Simulation summary

CsPdAlF6 in Pnma by DFT-r2SCAN -> volume 15 Å³/atom
titanium germanide (Ti3Ge) in Pm-3m by DFT-r2SCAN -> volume 16 Å³/atom
Li-Sr-Bi compound LiSrBi in Pnma by r2SCAN+rVV10 -> volume 29 Å³/atom
silver manganese chromium sulfide (Ag2MnCr2S6) in C2/m by DFT-r2SCAN -> volume 20 Å³/atom
LaYSi2 in Amm2 by DFT-r2SCAN -> volume 24 Å³/atom
plutonium osmium boride (PuOsB4) in Cmmm by DFT-r2SCAN -> volume 10 Å³/atom
Zr3Nb3Ru10B4 in Amm2 by DFT-r2SCAN -> volume 14 Å³/atom
indium neptunium chloride (In5Np2Cl12) in C2/m by r2SCAN+U -> volume 29 Å³/atom
Ba3CePu2O9 in P-3m1 by DFT-r2SCAN -> volume 17 Å³/atom
Sr-La-Sn compound SrLaSn2 in P4/mmm by DFT-r2SCAN -> volume 31 Å³/atom
thallium rhodium molybdenum oxide (TlRhMo2O8) in P-3m1 by DFT-r2SCAN -> volume 17 Å³/atom
Ti4C2Se in Cmcm by DFT-r2SCAN -> volume 13 Å³/atom